{"formula": "ytterbium telluride", "sg": "Fm3̄m", "xc": "vdW-DF3-opt2", "remark": "the same as without the splitting, since it is a metal in vdW-DF3-opt2", "NAC-corrected ω_max at Γ [cm-1]": 121, "experiment": "zone-centre LO phonon = 145 cm⁻¹ (IR)"}
{"formula": "OsGe2", "sg": "C2/m", "xc": "rev-vdW-DF2", "V/N [Å³ per atom]": 16}